Calculated properties

Crystal; Case; Functional; Remark; E_des of the etch product [eV]
CuCl(110) facet; reaction Cu(acnac)* → Cu vacancy + Cu(acnac)(g) (acnac = 4-iminopent-2-en-2-olate) at a top Cu atom (originally bonded to 3 Cl), 1.60 nm² surface cell; HSE06-D3(BJ)//r2SCAN+rVV10; "not checked against measurements; the whole slab distorted, so it may not be the real surface"; 2.51